DFT results

B4 OZn, arsenic incorporated on the oxygen sublattice (As_O), charge 0, spin 1/2, about Cs symmetry, nucleus: Zn with 3 O at 1.95 to 1.97 Å and 1 As at 2.33 Å, 2.33 Å from the atom with the most spin, mean of 2 alike / HSE06 / ⁶⁷Zn quadrupolar coupling constant CQ: 13.7 MHz / asymmetry parameter η: 0.59 / spin density integrated over the atom's Voronoi cell: 0.051 electrons / Ns↑ − Ns↓ in the atom's PAW sphere: 0.004 electrons / atomic p spin population ρp (PAW sphere): 0.013 electrons / atomic d spin population ρd (PAW sphere): 0.015 electrons
GaInO₄Zn [No. 10], manganese incorporated on the gallium sublattice (Mn_Ga), Ga and Zn ordered in rows, charge +1, spin 3/2, about Cs symmetry, nucleus: Zn with 4 O at 1.96 to 2.04 Å, 3.36 Å from the atom with the most spin, mean of 2 alike / HSE06 / ⁶⁷Zn quadrupolar coupling constant CQ: 12.4 MHz / asymmetry parameter η: 0.74 / spin density integrated over the atom's Voronoi cell: 0.001 electrons / Ns↑ − Ns↓ in the atom's PAW sphere: 0.002 electrons / atomic p spin population ρp (PAW sphere): 0.002 electrons / atomic d spin population ρd (PAW sphere): -0.002 electrons